Computed values

crystal & system & theory & remark & average energy of the lowest majority-spin Mo d-like level in the conduction band referenced to the VBM [eV] & lowest majority-spin conduction-band Mo d level, bottom relative to E_VBM [eV] & top of the lowest majority-spin Mo d level in the conduction band above the valence band edge [eV] & electron filling of the lowest-lying majority-spin molybdenum d level within the conduction band [%] & share on Mo of the lowest majority-spin Mo d level in the conduction band [%] \\
\hline
ZnO (space group P6_3mc) doped with 5.9×10²⁰ cm⁻³ of Mo replacing 1.39% of the Zn atoms & periodic impurity array (q = 0), undoped r2SCAN latt. params., site sym. 3m, w/o SOC & TASK on r2SCAN geometries & not checked against measurements & 3.27 & 3.22 & 3.33 & 11 & 58 \\